Computed values

In2AlP2As (Cm), (010) surface, 8.2 Å film by PBE+D3 -> conduction band minimum below the vacuum level 3.7 eV